Calculated properties

r2SCAN gives B at the symmetric Σ11 (113)[1-10] tilt GB in face-centered cubic Cu (1.18 solute atoms/nm²) (remark: this method missed its lab check) an impurity segregation energy at its preferred segregation site, relative to its preferred site in bulk copper (negative if bound) of -1.19 eV.